Q: What does TASK on r2SCAN geometries give for F-doped anatase TiO$_2$ (I41/amd) with 0.781% of the O sites substituted (4.6×10²⁰ cm⁻³) (neutral dopants arranged periodically, fixed undoped r2SCAN cell, without spin-orbit interaction) (remark: the same calculation in HSE06 missed its lab check)?
A: The Fermi level position with respect to the valence band edge (E$_F$ − E$_v$) is 3.237 eV, the conduction-electron optical mass m$_{opt}$ is 0.831 m_0 and the ħω_p is 0.871 eV.

Q: What does HSE06 on r2SCAN geometries give for Al_Cd-doped wurtzite CdSe (P63mc, 2.78% of Cd sites, 4.9×10²⁰ cm⁻³) (neutral dopants in a periodic supercell, lattice constants fixed at the undoped r2SCAN+rVV10 values, without SOC) (remark: this method missed its lab check)?
A: The Fermi level position with respect to the valence band edge (E$_F$ − E$_v$) is 2.599 eV, the optical band gap widening is 1.199 eV, the conduction-electron optical mass m$_{opt}$ is 0.314 m_0 and the ħω_p is 1.47 eV.

Q: What does HSE06 on r2SCAN geometries give for ZnO (P63mc) with As on 6.25% of the Zn sites (2.6×10²¹ cm⁻³) (periodic array of neutral dopants, at the undoped r2SCAN lattice, site symmetry m, no spin-orbit coupling) (remark: this method missed its lab check; the Fermi level is uncertain)?
A: The Fermi level position with respect to the valence band edge (E$_F$ − E$_v$) is 4.099 eV and the optical band gap widening is 1.824 eV.

Task: estimate the LAK on r2SCAN geometries result for the P63mc phase of ZnO incorporating 1.2×10²¹ Bi atoms per cm³ in place of 2.78% of its Zn atoms (neutral dopants arranged periodically, fixed undoped r2SCAN cell, without spin-orbit interaction) (remark: the same calculation in HSE06 missed its lab check).
Answer: Fermi level position with respect to the valence band edge (E$_F$ − E$_v$) 2.704 eV, optical band gap widening 1.377 eV, conduction-electron optical mass m$_{opt}$ 0.518 m_0 and ħω_p 1.77 eV